Simulation summary

InSb (F-43m) with Al on 3.12% of the In sites (4.5×10²⁰ cm⁻³), periodic array of neutral dopants, at the undoped r2SCAN+rVV10 lattice, site symmetry -43m by DFT-r2SCAN (remark: not checked against measurements) => mean radius R_1 of the first coordination shell of Al 2.698 Å, distance of Al from the ideal lattice position 0.00 Å, mean NN distance d_NN of the replaced atom (undoped host) 2.824 Å